Crystal & Space group & Functional & Width of hyperbolic range [eV] & Mean interband ε2 from 800 to 2500 nm \\
\hline
Ta4Nb3Au2 & C2/m & DFT (r2SCAN) & 0.00 & 63 \\